Calculated properties

Within r²SCAN, indium on the iron site (In_Fe) in cubic Al3Fe2Si (space group Fd-3m) (1 of 8 replaced) (remark: doubtful) is found to have a substitutional energy of 3.18 eV.

Copper on the cobalt site (Cu_Co) in Hg2CuTi-type CoGeMn2 (1 of 8 replaced) was studied in PBEsol (remark: doubtful), where its substitutional energy equals 1.11 eV.

Arsenic on the tellurium site (As_Te) (site 2 of 2) in monoclinic Pt2SSe2Te (space group Pm) (1 of 4 replaced) was studied in PET-OMAD-S (machine-learned potential) (remark: doubtful: it includes the strain energy of another functional's geometry), where its substitutional energy equals 0.08 eV.

Antimony on the phosphorus site (Sb_P) in tetragonal CaFeIrP2 (space group I-4m2) (1 of 10 replaced) was studied in PET-OMat-S (machine-learned potential), where its substitutional energy equals 1.62 eV.